At the harmonic transition-state theory on optB88-vdW//rev-vdW-DF2 level, the surface dissociation step B2(ad) → 2 B(ad) on ruthenium(0001) (remark: the same calculation in rev-vdW-DF2 missed its lab check on barriers) shows a log₁₀ of the forward rate constant k_f (s⁻¹) at 200 °C of 6.2, a log₁₀ of the forward rate constant k_f (s⁻¹) at 300 °C of 7.4, a log₁₀ of the forward rate constant k_f (s⁻¹) at 400 °C of 8.3 and a log10(k_rev/s⁻¹) at 300 °C, per site at unit coverages of 7.8.

According to harmonic transition-state theory on rev-vdW-DF2, CH3C(CH2)CH3* + O* -> CH3C(CH2)CH2* + OH* on Mo (321) (remark: this method missed its lab check on barriers) has a log10 of the forward reaction rate per site in s⁻¹ at unit coverages and 200 °C of 2.0, a log10 of the forward reaction rate per site in s⁻¹ at unit coverages and 300 °C of 3.8, a log10 of the forward reaction rate per site in s⁻¹ at unit coverages and 400 °C of 5.1 and a log10(k_rev/s⁻¹) at 300 °C, per site at unit coverages of 2.6.

According to harmonic transition-state theory on optB88-vdW//rev-vdW-DF2, the loss of one H atom from adsorbed CH3CH(CH3)OH to the Rh(111) surface, leaving CH3C(CH3)OH* and H*, at a CO precoverage of 9.9 per nm² (lateral cell area: 1.01 nm²) (remark: the same calculation in rev-vdW-DF2 missed its lab check on clean surfaces' barriers; the barrier may be too low, as DFT didn't follow the whole path; may be too fast, as any rise to the separated fragments isn't counted) has a log₁₀ of the forward rate constant k_f (s⁻¹) at 200 °C of 5.4, a log₁₀ of the forward rate constant k_f (s⁻¹) at 300 °C of 6.7 and a log₁₀ of the forward rate constant k_f (s⁻¹) at 400 °C of 7.7.

At the harmonic transition-state theory on rev-vdW-DF2 level, the elementary step AlH2Cl* + * → AlHCl* + H* on Ir(111) (remark: this method missed its lab check on barriers; a bond is so stretched that an adsorbate may be little more than its pieces) shows a log₁₀ of the forward rate constant k_f (s⁻¹) at 200 °C of 12.2, a log₁₀ of the forward rate constant k_f (s⁻¹) at 300 °C of 12.4, a log₁₀ of the forward rate constant k_f (s⁻¹) at 400 °C of 12.6 and a log10(k_rev/s⁻¹) at 300 °C, per site at unit coverages of 12.6.